Computed values

diamond cubic Si in Fd-3m, bismuth–zinc complex (Bi_Si–Zn_Si), charge 0, spin 1/2, about Cs symmetry, nucleus: Zn with 3 Si at 2.33 to 2.44 Å and 1 Bi at 2.66 Å, part of the defect, 2.44 Å from the atom with the most spin
functional: DFT-HSE06
remark: probably depends on the cell's size
⁶⁷Zn quadrupolar coupling constant CQ: -36.9 MHz
asymmetry parameter η: 0.55
Voronoi spin population of the atom: 0.115 electrons
PAW-sphere s spin population of the atom: -0.003 electrons
p-orbital spin population in the atom's PAW sphere: 0.059 electrons
integrated d spin density inside the atomic PAW sphere: 0.007 electrons

zinc-blende Ge0.5Si0.5, platinum in an interstitial position (Pt_i), ordered cell, neutral defect density 1e20 cm⁻³
functional: r²SCAN + T-matrix and Boltzmann transport
remark: this method missed its lab check; the real, disordered material conducts heat much less well; rough, as an atom is too loosely held to be harmonic
average rate of phonon scattering by defects at 0.5 THz from bond-stiffness changes alone: 0.0064 ns⁻¹
average rate of phonon scattering by defects at 1 THz from bond-stiffness changes alone: 0.11 ns⁻¹
average rate of phonon scattering by defects at 1.5 THz from bond-stiffness changes alone: 0.80 ns⁻¹
average rate of phonon scattering by defects at 2 THz from bond-stiffness changes alone: 11 ns⁻¹
average rate of phonon scattering by defects at 3 THz from bond-stiffness changes alone: 90 ns⁻¹
average rate of phonon scattering by defects at 4 THz from bond-stiffness changes alone: 110 ns⁻¹

hexagonal titanium boride TiB2 in P6/mmm, vacancy-mediated migration of iridium, substitutional on the Ti site, paired with a Ti vacancy, chemical potentials limited by the elemental phases or spontaneous vacancy formation, competing compounds neglected
functional: PBEsol on r²SCAN geometries
remark: the same calculation in r2SCAN missed its lab check; may not be converged with the cell's size; diffusion in real samples may be far faster
Ea for diffusion, equilibrium cv, Ti-rich: 10.45 eV
Ea for diffusion, equilibrium cv, B-rich: 7.06 eV

A-La2O3, germanium–oxygen complex (Ge_La–O_i), charge 0, spin 1/2, about C1 symmetry, nucleus: O with 1 Ge at 1.76 Å and 3 La at 2.55 to 3.11 Å, part of the defect, 2.19 Å from the atom with the most spin
functional: DFT-HSE06
remark: this charge is never the stable one
a_iso(¹⁷O): -68.9 MHz
anisotropic ¹⁷O hyperfine coupling constant b (A∥ = a + 2b): -64.9 MHz
electric quadrupole interaction constant eQV_zz/h of O-17: 6.20 MHz
asymmetry parameter η: 0.57
Voronoi spin population of the atom: 0.395 electrons
PAW-sphere s spin population of the atom: 0.011 electrons